Computed values

tetragonal Sr$_{2}$IrPt$_{3}$Tl$_{4}$ [P$\bar{4}$m2, No. 115]; HSE06 hybrid DFT; calculated electronic band gap: 0.00 eV
C18H10F2N2O4 [P-1]; rVV10 (remark: without LO-TO splitting); highest Γ-point phonon frequency: 3162 1/cm